First-principles data

r²SCAN predicts that a (11-24) ruthenium grain boundary with the atom at the spacious site removed has a grain-boundary free volume of 0.677 Å and an area-specific resistance of 0.66 fΩ m².
r²SCAN gives the Σ17(530) Mo GB with O_i (site 1) + O_i (site 3) a grain-boundary free volume of 0.585 Å and an area-specific resistance of 1.321 fΩ m².
r²SCAN predicts that a Σ11(113) grain boundary in copper with sulfur occupying interstitial position 1 has a grain-boundary free volume of 1.67 Å and an area-specific resistance of 1.134 fΩ m².
r²SCAN gives a (10-13) grain boundary in Ru with C in hole 1 and its tight atom taken out a grain-boundary free volume of 0.792 Å and an area-specific resistance of 0.624 fΩ m².
r²SCAN gives a Σ5(310) grain boundary in Mo with N at interstitial site 1 and substitutional S at both the loose and tight sites (3-fold supercell) a grain-boundary free volume of 1.08 Å and an area-specific resistance of 1.223 fΩ m².
r²SCAN gives a Σ13(510) GB in W with C_i (site 1) + Si_W (roomy site) a grain-boundary free volume of 1.13 Å and an area-specific resistance of 1.266 fΩ m².
r²SCAN gives a (10-12) grain boundary in ruthenium where O occupies void 1, C replaces the host atom at the spacious site and S replaces the one at the compressed site a grain-boundary free volume of 1.65 Å and an area-specific resistance of 1.081 fΩ m².
r²SCAN predicts that a Σ19(331) grain boundary in Cu with O in hole 1 and O in hole 2 has a grain-boundary free volume of 1.16 Å and an area-specific resistance of 0.642 fΩ m².
r²SCAN gives the W Σ3(112) GB with interstitial H at site 1 a grain-boundary free volume of 0.185 Å and an area-specific resistance of 1.038 fΩ m².
r²SCAN gives the C-doped Ir Σ3(111) grain boundary (interstitial site 1, 2-fold supercell) a grain-boundary free volume of 0.577 Å and an area-specific resistance of 0.52 fΩ m².